At the LAK ΔSCF on r²SCAN geometries level, a Zn atom (neighbours O at 1.97, 2.01 and 2.02 Å; H at 1.62 Å; nearest metal Zn at 2.82 Å; 1.62 Å from the defect) at an O vacancy holding two H (charge 0; as two H on metals; the missing O was bonded to 1 In and 3 Zn; nearest metals Zn at 1.9 Å, Zn at 2.1 Å, Zn at 2.3 Å, In at 2.6 Å and Zn at 3.1 Å) in a-InGaZnO (In:Ga:Zn = 1:1:4) (remark: not checked against measurements; a learned potential made the glass) shows a Zn 2p core-level binding energy shift relative to the Zn average in the defect-free film of 0.38 eV.
According to HSE06 ΔSCF on r²SCAN geometries, a Zn atom (neighbours O at 2.00, 2.01, 2.07, 2.11 and 2.16 Å; nearest metal In at 2.81 Å) in amorphous In-Ga-Zn oxide (In:Ga:Zn = 4:1:1) (defect-free, quenched sample 3) (remark: not checked against measurements; a learned potential made the glass) has a Zn 2p core-level binding energy shift relative to the Zn average in the defect-free film of 0.05 eV.
At the r²SCAN ΔSCF level, a Zn atom (neighbours O at 2.01, 2.02, 2.03 and 2.47 Å; H at 1.71 Å; nearest metal Zn at 2.81 Å; 1.71 Å from the defect) at interstitial H (charge -1; as H on metal; nearest metals Zn at 1.7 Å, In at 1.9 Å, Zn at 2.9 Å, In at 2.9 Å and In at 3.4 Å) in a-InGaZnO4 at a low density of 5.53 g/cm³ (remark: not checked against measurements; a learned potential made the glass; usually not the lowest form at this charge; without the cell's charged background, about 0.2 eV higher per unit of positive charge) shows a Zn 2p core-level binding energy shift relative to the Zn average in the defect-free film of 0.53 eV.
At the r²SCAN ΔSCF level, a Zn atom (neighbours O at 1.94, 1.96 and 2.24 Å; H at 1.59 Å; nearest metal Ga at 2.91 Å; 1.59 Å from the defect) at interstitial H (charge -1; as H on metal; nearest metals Zn at 1.6 Å, Ga at 1.8 Å, In at 3.1 Å, Ga at 3.2 Å and Ga at 3.2 Å) in a-InGaZnO (In:Ga:Zn = 1:2:1) (remark: not checked against measurements; a learned potential made the glass; usually not the lowest form at this charge; without the cell's charged background, about 0.2 eV higher per unit of positive charge) shows a Zn 2p core-level binding energy shift relative to the Zn average in the defect-free film of 0.06 eV.